Formula, Space group, System, Functional, Remark, Result
Ta2BaAs2O11, R-3m, "Ge substitutional on As, 12.5% Ge substitution", r²SCAN+D3(BJ), -, M_tot per cell 1 μB
MgLa2HfO6, -, "(11-20) film, about 11 Å thick, with Se for the outermost O", HSEsol+SOC, -, conduction band minimum below the vacuum level 3.9 eV
GaBP2, Pm, "neutral interstitial Ga, pure-element reservoirs, 24-atom supercell", hybrid DFT (HSE06), doubtful: it includes the strain energy of another functional's geometry, defect formation energy 4.8 eV
Zr3Si3N8, R3, "C substituting for N (next to 3 Zr), 1 in 16", DFT-LDA, -, M_tot per cell 0.999 μB; largest atomic spin magnetic moment 0.188 μB
RhIr, Pmmn, -, DFT-LDA, doubtful, mean magnitude of the group velocity on the Fermi surface 4.559 10⁵ m/s
FeSi2, P4/mmm, "Re substituting for Si, 1 in 16", DFT (r2SCAN), -, D(E) averaged from about 0.4 eV below to about 0.4 eV above EF 0.401 states/eV per atom
Cd4SeTe3, Amm2, -, DFT (r2SCAN), -, K0 43 GPa
stannite CZGeS, -, "Ni substitutional on Zn, on 1 of 4 sublattice sites", PBEsol+SOC, "doubtful: the moment doesn't fit the electron count, so bands are partly filled on this k-mesh", M_tot per cell 1.268 μB; largest atomic spin magnetic moment 0.724 μB; largest magnitude of the atomic orbital moment μL 0.152 μB
tysonite-type bismuth(III) fluoride(0001) surface, -, 3.6 Å thick film, DFT (PBEsol), -, E_vac − E_VBM 8.2 eV
Al3Cu2NiZrSc2, Amm2, -, hybrid DFT (HSE06), -, D(E) averaged from about 0.4 eV below to about 0.4 eV above EF 0.495 states/eV per atom
CoGa2, Cmcm, "(010) surface, 12.6 Å film", DFT-LDA, doubtful: it includes the strain energy of another functional's geometry, surface energy γ 1.5 J/m^2
La2MgCa(110) surface, P4/mmm, 8.5 Å thick film, r²SCAN+D3(BJ)-ATM, -, work function 2.9 eV